- LuPd4 (space group No. 87): HSE03 density of states within about 0.2 eV of the Fermi energy 0.310 states/eV per atom
- C2H3AuClN (space group No. 11): GW (G0W0 from r2SCAN) theoretical energy band gap 5.69 eV